First-principles data

α-cristobalite SiO2(101) with 4.9 single silanols per nm², reaction O-SiMe2Cl* + O3 → O-SiMeCl(OOOMe)* (oxidant's insertion; following O-H* + SiMe2Cl2 → O-SiMe2Cl* + HCl; the grafted Si is bonded to one O of the surface), 1.63 nm² cell by r2SCAN+rVV10 → Si-O internuclear distance across the new bond in the optimized product structure 1.66 Å, C-O internuclear distance across the new bond in the optimized product structure 1.43 Å